r2SCAN+D4 gives Ge₂SiAs₃ in No. 12 an enthalpy of formation of -0.1 eV atom⁻¹.
DFT-r2SCAN gives ZrPd₈In₇ in No. 221 an enthalpy of formation of -0.6 eV atom⁻¹.
DFT-r2SCAN gives MnCo in No. 221 an enthalpy of formation of -0.1 eV atom⁻¹.
r2SCAN+rVV10 gives CuSbTe₂ in No. 62 an enthalpy of formation of -0.1 eV atom⁻¹.
DFT-r2SCAN predicts that NiSb₂O₆ in No. 136 has an enthalpy of formation of -1.5 eV atom⁻¹.
DFT-r2SCAN predicts that Sc3O3(BO3) in Cm has an enthalpy of formation of -3.5 eV atom⁻¹.
rev-vdW-DF2 predicts that Ba3PbCl4F4 in P4mm has an enthalpy of formation of -3.1 eV atom⁻¹.
DFT-r2SCAN gives Ga₂MoO₆ in No. 136 an enthalpy of formation of -2.0 eV atom⁻¹.
DFT-r2SCAN predicts that Ca₅P₈ in No. 12 has an enthalpy of formation of -1.1 eV atom⁻¹.
DFT-r2SCAN predicts that Li₂Ni₃F₈ in No. 212 has an enthalpy of formation of -2.5 eV atom⁻¹.
r2SCAN+rVV10 predicts that BaSnSb₂ in No. 140 has an enthalpy of formation of -0.7 eV atom⁻¹.
DFT-r2SCAN predicts that Cs₅Bi₂ in No. 166 has an enthalpy of formation of -0.5 eV atom⁻¹.
DFT-r2SCAN predicts that Zr₄GeSi₃ in No. 11 has an enthalpy of formation of -0.9 eV atom⁻¹.
DFT-r2SCAN gives La3CS2 in Fddd an enthalpy of formation of -1.7 eV atom⁻¹.
HSEsol predicts that CsErZnSe3 in Cmcm has an enthalpy of formation of -1.6 eV atom⁻¹.
DFT-r2SCAN gives ZrFeAl in No. 38 an enthalpy of formation of -0.4 eV atom⁻¹.
DFT-r2SCAN predicts that Li7TaO6 in P1 has an enthalpy of formation of -2.4 eV atom⁻¹.
r2SCAN+rVV10 gives HgGa₄As₄S in No. 82 an enthalpy of formation of -0.4 eV atom⁻¹.
r2SCANh predicts that Ga₃O₃(PO₄) in No. 160 has an enthalpy of formation of -2.2 eV atom⁻¹.
DFT-r2SCAN gives YBO₃ in No. 63 an enthalpy of formation of -3.4 eV atom⁻¹.
r2SCAN+rVV10 predicts that HoTe in No. 221 has an enthalpy of formation of -1.4 eV atom⁻¹.
DFT-r2SCAN gives ScInTe₃ in No. 160 an enthalpy of formation of -0.9 eV atom⁻¹.
DFT-HSE06 predicts that Na2CdSnS4 in I-4 has an enthalpy of formation of -0.9 eV atom⁻¹.
DFT-r2SCAN gives La₃Al₂ in No. 71 an enthalpy of formation of -0.4 eV atom⁻¹.